Task: estimate the r²SCAN on HSE06 geometries result for Be on Al's site next to Mg on Al's site in wurtzite AlN [P63mc] (charge 0, spin 1, about C1 symmetry, nucleus: Al with 4 N at 1.83 to 1.89 Å, 1.89 Å from the atom with the most spin) (remark: the isotropic part lacks core polarization).
Answer: isotropic component of the aluminum-27 hyperfine interaction -13.4 MHz and axial part b of the aluminum-27 hyperfine interaction (A∥ = A<sub>iso</sub> + 2b) 0.26 MHz